PbUO2F4 (space group C2/m) by r²SCAN → density 6.81 g/cm³, energy above competing phases -17 meV/atom, cohesive energy 5.33 eV/atom
InBi (space group P4/nmm) by r²SCAN → density 8.50 g/cm³, energy above competing phases 59 meV/atom, cohesive energy 2.37 eV/atom, states at Fermi level 0.25 per eV per atom
ScZr (space group Fd-3m) by r²SCAN+rVV10 → density 4.80 g/cm³, energy above competing phases 90 meV/atom, cohesive energy 5.01 eV/atom, states at Fermi level 1.56 per eV per atom
RhPdPbSb (space group P3m1) by GGA-PBEsol → density 11.13 g/cm³, states at Fermi level 0.47 per eV per atom
TmRu2Al (space group Fm-3m) by GGA-PBEsol → density 10.69 g/cm³, states at Fermi level 0.92 per eV per atom
Bi4SI2 (space group C2/m) by r²SCAN+D4 → density 7.25 g/cm³, energy above competing phases 83 meV/atom
BaTeO3 (space group P21/m) by r²SCAN+rVV10 → density 5.67 g/cm³, energy above competing phases -23 meV/atom, cohesive energy 4.81 eV/atom
ThRhSi3 (space group I4mm) by r²SCAN → density 7.93 g/cm³, energy above competing phases -15 meV/atom, cohesive energy 5.91 eV/atom, states at Fermi level 0.31 per eV per atom
BaRh2H7 (space group Cmmm) by r²SCAN → density 6.20 g/cm³, energy above competing phases 14 meV/atom, cohesive energy 3.29 eV/atom, states at Fermi level 0.08 per eV per atom
La2GeI2 (space group R-3m) by r²SCAN+D4 → density 5.26 g/cm³, energy above competing phases -20 meV/atom
Th2TcN3 (space group Immm) by r²SCAN → density 11.20 g/cm³, energy above competing phases 8 meV/atom, cohesive energy 6.89 eV/atom, states at Fermi level 0.15 per eV per atom
Mg2BC (space group P63/mmc) by r²SCAN+rVV10 → density 2.59 g/cm³, energy above competing phases 191 meV/atom, cohesive energy 4.36 eV/atom, states at Fermi level 0.22 per eV per atom
BiSeI (space group Pmmn) by r²SCAN+rVV10 → density 6.40 g/cm³, energy above competing phases 45 meV/atom, cohesive energy 2.68 eV/atom [experiment: BiSeI (Pnma): density 7.16 g/cm³ (298 K, X-ray)]
CaTiSiO5 (space group C2/c) by r²SCAN+rVV10 → density 3.57 g/cm³, energy above competing phases -35 meV/atom, cohesive energy 6.65 eV/atom [experiment: density 3.5 g/cm³ (titanite)]
LiBeF3 (space group P-421c), no spin by r²SCAN+rVV10 → density 1.80 g/cm³, cohesive energy 4.99 eV/atom
Ba2IrSiC6 (space group P-6m2) by r²SCAN → density 5.84 g/cm³, energy above competing phases 34 meV/atom, cohesive energy 6.47 eV/atom, states at Fermi level 0.31 per eV per atom
CaP2O6 (space group P43212), no spin by r²SCAN → density 2.54 g/cm³, cohesive energy 5.57 eV/atom [experiment: CaP2O6 (tetragonal): density 2.82 g/cm³]
KAlTiO4 (space group Pnn2) by r²SCAN → density 2.64 g/cm³, energy above competing phases 19 meV/atom, cohesive energy 5.97 eV/atom
SbAsI4Br2 (space group P1) by r²SCAN+rVV10 → density 4.72 g/cm³, cohesive energy 2.19 eV/atom
Cs2SnCl4 (space group I4/mmm) by r²SCAN+rVV10 → density 3.37 g/cm³, energy above competing phases 32 meV/atom, cohesive energy 3.34 eV/atom
LiRuGa2 (space group P4/mmm) by GGA-PBEsol → density 7.62 g/cm³, states at Fermi level 0.21 per eV per atom
La2SeI (space group R-3m) by r²SCAN+rVV10 → density 6.46 g/cm³, energy above competing phases 52 meV/atom, cohesive energy 4.88 eV/atom, states at Fermi level 0.80 per eV per atom
CaY2Te2Br4 (space group C2/m) by r²SCAN → density 4.05 g/cm³, energy above competing phases 22 meV/atom, cohesive energy 4.26 eV/atom
ThOsTe3 (space group Cmcm) by r²SCAN → density 10.36 g/cm³, energy above competing phases 208 meV/atom, cohesive energy 4.90 eV/atom